Computed values

Task: estimate the r2SCAN+rVV10 with HSE06 band edges result for P on S's site in GeS (space group P21/m) (remark: The perfect crystal gains by a distortion that a defect or a carrier set off in another calculation, so it is probably unstable at 0 K, and these numbers are for the undistorted form).
Answer: transition level above valence band (0/-1) 0.01 eV and transition level below conduction band (0/-1) 0.46 eV

Task: estimate the r2SCAN with HSE06 band edges result for interstitial hydrogen in Na$_{5}$Hf$_{2}$F$_{13}$ (space group C2/m, #12).
Answer: transition level above valence band (+1/-1) 5.89 eV and transition level below conduction band (+1/-1) 3.13 eV

Q: What does r2SCAN with HSE06 band edges give for a substitutional magnesium impurity at the erbium site in NaErS$_{2}$ (space group R$\bar{3}$m, #166) (remark: 4f levels left out)?
A: The transition level above valence band (0/-1) is 0.50 eV and the transition level below conduction band (0/-1) is 2.75 eV.

Q: What does PBE0 give for a vacancy of Y next to interstitial H in cubic Y2O3 (space group Ia-3) (remark: the host may rearrange around v_Y–H_i(+2); the host may rearrange around v_Y–H_i(+1))?
A: The transition level above valence band (+2/+1) is 1.07 eV.

Task: estimate the DD-RSH-CAM result for a sulfur vacancy defect in Cu$_{2}$Ga$_{2}$SeS$_{3}$ (space group C2, #5) (crystallographic site 4c, frac. coords. [0.25, 0.24, 0.25]) (remark: further charges may be stable).
Answer: transition level above valence band (0/-1) 1.97 eV, transition level below conduction band (0/-1) 0.55 eV, transition level above valence band (-1/-2) 2.14 eV and transition level below conduction band (-1/-2) 0.38 eV

Task: estimate the hybrid DFT (HSE06) result for Mg on Cu's site in Cu2AlBS4 (space group I-4) (site 2c at 0 0.5 0.25) (remark: further charges may be stable).
Answer: transition level above valence band (+1/-1) 2.73 eV and transition level below conduction band (+1/-1) 0.27 eV

Q: What does r2SCAN with HSE06 band edges give for a substitutional carbon impurity at the phosphorus site in chalcopyrite ZnSnP$_{2}$ (space group I$\bar{4}$2d, #122)?
A: The transition level above valence band (0/-1) is 0.04 eV and the transition level below conduction band (0/-1) is 1.63 eV.

Q: What does hybrid DFT (HSE06) give for a substitutional vanadium impurity at the zinc site in Ba$_{3}$SrZn$_{2}$W$_{2}$O$_{12}$ (space group R3m, #160) (3a site at (0, 0, 0.12)) (remark: further charges may be stable)?
A: The transition level above valence band (+3/+2) is 2.12 eV, the transition level below conduction band (+3/+2) is 2.36 eV, the transition level above valence band (+2/+1) is 2.62 eV, the transition level below conduction band (+2/+1) is 1.87 eV, the transition level above valence band (+1/0) is 3.44 eV and the transition level below conduction band (+1/0) is 1.04 eV.